First-principles data

At the r²SCAN level, Mo3B2 in Immm shows a Mo 4d orbital occupancy per atom of 5.1, an occupied Mo 4d band centre relative to EF of -3.13 eV, a B 2p orbital occupancy per atom of 2.5 and an occupied B 2p band centre relative to EF of -4.54 eV.
According to r²SCAN, IrEuRbH6 in F-43m, no. 216 has an Ir 5d orbital occupancy per atom of 8.0, a normalized first moment of the occupied Ir 5d projected density of states about the VBM of -3.74 eV, a H 1s orbital occupancy per atom of 1.2 and a normalized first moment of the occupied H 1s projected density of states about the VBM of -4.86 eV.
According to r2SCAN+rVV10, TcSbO2F8 in P2_1/c, no. 14 has an O 2p orbital occupancy per atom of 4.3, a normalized first moment of the occupied O 2p projected density of states about the VBM of -1.89 eV, a F 2p orbital occupancy per atom of 5.5 and a normalized first moment of the occupied F 2p projected density of states about the VBM of -1.74 eV.
At the r2SCAN+rVV10 level, BiYLa in I4/mmm, no. 139 shows a Bi 6s orbital occupancy per atom of 1.6, an occupied Bi 6s band centre relative to EF of -11.25 eV, a Bi 6p orbital occupancy per atom of 3.7 and an occupied Bi 6p band centre relative to EF of -2.85 eV.